Computed values

Crystal; System; Functional; Remark; Thermochemical threshold energy at 0 K [eV]
the gas-phase dissociative electron attachment e⁻ + Ga(GeH3)Cl2 → Ga(GeH3)Cl⁻ + Cl; -; ωB97M-V//ωB97X-D3(BJ); not checked against measurements; 1.89
gas-phase dissociative ionization e⁻ + Mo(NtBu)H2 → MoH2 + NtBu⁺ (rearranged) + 2 e⁻; -; ωB97M-V//ωB97X-D3(BJ); "not checked against measurements; unsure, as CCSD(T) disagrees"; 10.39
dissociative electron capture by gaseous ReH4 to give ReH3⁻ and atomic hydrogen; -; r2SCAN-D4//ωB97X-D3(BJ); not checked against measurements; 1.72
dissociative electron ionisation of isolated Hf(SH)3 (products: Hf(SH)2, SH⁺, 2 e⁻); -; PBE0-D3(BJ)//ωB97X-D3(BJ); not checked against measurements; 14.35
the gas-phase dissociative electron attachment e⁻ + Mo(Me-amd) → Mo + Me-amd⁻; Me-amd: N,N'-dimethylacetamidinato; r2SCAN-D4//ωB97X-D3(BJ); not checked against measurements; 0.91
the gas-phase dissociative electron attachment e⁻ + AsH2(CF3) → AsH(CF3)⁻ + H; -; r2SCAN-D4//ωB97X-D3(BJ); not checked against measurements; 1.21
gas-phase dissociative electron attachment e⁻ + Al(nPr)Cl → AlCl + nPr⁻; -; ωB97M-V//ωB97X-D3(BJ); not checked against measurements; 1.21
the gas-phase dissociative ionization e⁻ + AsEt2 → AsEt + C2H5⁺ + 2 e⁻; -; ωB97M-V//ωB97X-D3(BJ); not checked against measurements; 10.43